| Formula | Space group | System | experiment | Functional | Remark | Result |
|---|---|---|---|---|---|---|
| rutile SnO2 | P42/mnm | (101) surface, 8.0 Å film | bulk SnO2 (rutile, P42/mnm): band gap 3.7 eV | r2SCAN+SOC | - | theoretical direct band gap 1.292 eV |
| Mg2PdBi | P4/mmm | - | - | PET-OMat-S (machine-learned potential) | doubtful: it relaxed to a cell whose proportions differ from the given one's by over 8% | B0 49 GPa |
| L12 TiPt3 | Pm-3m | - | - | WC | doubtful: the average over energy may be far from the value at the Fermi level itself, and can even change the other way | N(E) within ~0.4 eV of EF 0.758 states/eV per atom |
| Cs2PdS2 | Immm | substitutional Cl on the S site, 1 in 14 | - | GW (G₀W₀@r2SCAN) | - | theoretical widest band gap in the vicinity of the Fermi level 1.589 eV; theoretical occupied-unoccupied gap 1.589 eV |
| ScHfAu4(010) surface | C2/m | 7.0 Å film | - | HSE12s | - | N(E) within ~0.2 eV of EF 0.378 states/eV per atom |
| Zr2Ti3NbN6 | P3m1 | Bi substituting for Zr (site 1 of 2), 1 in 8 | - | DFT (r2SCAN) | - | substitution energy E_sub 7.9 eV |
| AuAg4 | - | slab cut parallel to the (110) plane, about 9 Å thick ({210} on the underlying cubic axes), with Cu for the outermost Ag | - | BEEF-vdW | - | E_vac − EF 4.6 eV |
| Ba8AuAg3 | R-3m | neutral Au-on-Ag antisite defect, 24-atom cell, from the pure elements | - | DFT (PBEsol) | - | formation enthalpy -1.2 eV |
| SnHg3Se4 | I-42m | - | - | DFT (r2SCAN) | - | formation energy -0.2 eV per atom |
| Hf3Ru4Fe | P4/mmm | neutral Ru-on-Hf antisite defect (8-fold site), 32-atom cell, from the pure elements | - | DFT (PBEsol) | - | formation enthalpy 3.2 eV |
| Ta2VO6 | P-31m | neutral H interstitial defect, 27-atom cell | - | TM | doubtful: the cell isn't fully relaxed | M_tot per cell 8 μ_B; maximum spin magnetic moment on a single atom 2.372 μ_B |
| SrRuPb2O6(001) surface | P21/c | 4.1 Å film | - | vdW-DF-cx | - | magnetic moment 0.0 μB per atom |
| NiSe(001) surface | P42/mnm | 10.7 Å film | - | hybrid DFT (HSE06) | - | E_vac − EF 5.1 eV |
| TaIr2 | - | slab cut parallel to the (010) plane, about 12 Å thick, with Rh for the outermost Ir | - | DFT (r2SCAN) | - | theoretical energy gap 0.0 eV |
| HfZrPtAu | P4mm | - | - | hybrid DFT (HSE06) | - | B0 153 GPa |
| Co5Cu(11-20) surface | P-6m2 | 3.7 Å film | - | DFT (r2SCAN) | - | magnetic moment 1.6 μB per atom |